DFT results

At the ωB97M-V without VV10//ωB97X-D3(BJ) level, gaseous WMe5 (name: pentamethyltungsten) shows a molecular dipole moment of 1.67 D.
According to PBE0-D3(BJ), gaseous [BH2(SMe)]2 has a μ of 1.01 D, a HOMO level of -7.38 eV, a calculated HOMO-LUMO energy gap of 7.14 eV, a ZPE correction to the electronic energy of 325.4 kJ mol⁻¹, a standard molar entropy at 298 K of 378 J/(mol K) and a harmonic frequency of the mode with the highest IR intensity of 2529 cm^-1.
At the PBE0-D3(BJ) level, gaseous BF3(NH3) shows a μ of 6.10 D, a HOMO level of -10.26 eV, a calculated HOMO-LUMO energy gap of 9.30 eV, a ZPE correction to the electronic energy of 138.2 kJ mol⁻¹, a standard molar entropy at 298 K of 301 J/(mol K) and a harmonic frequency of the mode with the highest IR intensity of 1256 cm^-1.
At the scalar-relativistic r2SCAN level, an isolated Cl⁰–Br⁰ atom pair (lowest-energy state found, μ > 0 for Br(δ+) polarity) shows an electric dipole moment at an internuclear distance of 1.8 Å of 0.15 D and an electric dipole moment at an internuclear distance of 2 Å of 0.37 D.
At the PBE0-D3(BJ) level, gaseous Ta(NEtMe)5 shows a μ of 0.83 D, a HOMO level of -5.45 eV, a calculated HOMO-LUMO energy gap of 5.16 eV, a ZPE correction to the electronic energy of 1453.5 kJ mol⁻¹, a standard molar entropy at 298 K of 787 J/(mol K) and a harmonic frequency of the mode with the highest IR intensity of 1022 cm^-1.
According to ωB97X-D3(BJ), gaseous SiHF(OSiH3)2 has a molecular dipole moment of 1.44 D.
According to scalar-relativistic r2SCAN, an isolated pair of neutral Cl and Y atoms (lowest electronic state found, positive if the Y end is positive) has an electric dipole moment at an internuclear distance of 1.1 Å of 0.88 D, an electric dipole moment at an internuclear distance of 1.2 Å of -1.53 D, an electric dipole moment at an internuclear distance of 1.3 Å of -0.25 D, an electric dipole moment at an internuclear distance of 1.4 Å of -0.23 D, an electric dipole moment at an internuclear distance of 1.5 Å of 0.33 D and an electric dipole moment at an internuclear distance of 1.6 Å of 0.58 D.
According to ωB97M-V without VV10//ωB97X-D3(BJ), gaseous SiCl2(NMe2) (name: dichloro(dimethylamido)silicon) has a molecular dipole moment of 2.92 D.
According to ωB97X-D3(BJ), gaseous Al(OSiF(OSiH3)2)(CH3)2 has a molecular dipole moment of 2.79 D.
According to PBE0-D3(BJ), gaseous BiCl2(NMe2) has a μ of 3.68 D, a HOMO level of -6.82 eV, a calculated HOMO-LUMO energy gap of 5.00 eV, a ZPE correction to the electronic energy of 219.4 kJ mol⁻¹, a standard molar entropy at 298 K of 419 J/(mol K) and a harmonic frequency of the mode with the highest IR intensity of 963 cm^-1.
According to ωB97M-V without VV10//ωB97X-D3(BJ), gaseous SeMe (name: methylselenium) has a molecular dipole moment of 1.43 D.
According to ωB97X-D3(BJ), gaseous RhH2(MeCp) has a molecular dipole moment of 2.44 D.
At the ωB97M-V without VV10//ωB97X-D3(BJ) level, gaseous Co(allyl)(CO)3 (name: (allyl)tricarbonylcobalt) shows a molecular dipole moment of 1.59 D.
At the ωB97M-V without VV10//ωB97X-D3(BJ) level, gaseous Rh(hfac)(CO)2 (name: dicarbonyl(hexafluoroacetylacetonato)rhodium) shows a molecular dipole moment of 1.04 D.
According to PBE0-D3(BJ), gaseous WO(NEt2)4 has a μ of 2.56 D, a HOMO level of -5.93 eV, a calculated HOMO-LUMO energy gap of 4.60 eV, a ZPE correction to the electronic energy of 1476.3 kJ mol⁻¹, a standard molar entropy at 298 K of 763 J/(mol K) and a harmonic frequency of the mode with the highest IR intensity of 3118 cm^-1.
According to ωB97M-V without VV10//ωB97X-D3(BJ), gaseous SiF3O (name: trifluorosiloxy radical) has a molecular dipole moment of 0.13 D.